Calculated properties

crystal & symmetry & theory & remark & energy of mixing from Mg2Si and Sr2Si in the Fm-3m structure [meV/atom] \\
\hline
Sr$_7$MgSi$_4$ & P$\bar{4}$3m & Hartree-Fock & doubtful: it includes the strain energy of another functional's geometry & 69.59 \\